Calculated properties

Y₆SnS₄ [Cmcm, #63] by r2SCAN → real permittivity ε′ at 633 nm -4.1, imaginary part of the dielectric function at 633 nm 7.1
Y₈Ge₃Te₃Se [R-3m, #166] by r2SCAN+rVV10 → C11 122 GPa, C12 32.6 GPa, C13 43.7 GPa, C33 97.9 GPa, C44 54.2 GPa, C14 -18.5 GPa